First-principles data

compound	symmetry	theory	shear modulus [GPa]	Young's modulus [GPa]
LaHTe	P-6m2	DFT (r2SCAN)	44	108
Nd₄SbTe₃	No. 65	r2SCAN+rVV10	29	76
GaGeO₃	No. 162	DFT (r2SCAN)	63	165
In₂Ni₂Sc	No. 164	DFT (r2SCAN)	54	140
B₂Cu₂SSe₃	No. 5	DFT (r2SCAN)	57	144
CaCrO₄	No. 141	DFT (r2SCAN)	31	82
ZrMoAl	Cmcm	DFT (r2SCAN)	60	160
Al₂La₃Sn₂	No. 71	r2SCAN+rVV10	40	100
Al₇As₈In	No. 216	r2SCAN+rVV10	42	106
Ga₆Pd₄Sr	No. 187	DFT (r2SCAN)	34	92
AlGe₃Y₂	No. 62	DFT (r2SCAN)	43	110
O₆PbSrTi₂	No. 123	DFT (r2SCAN)	110	276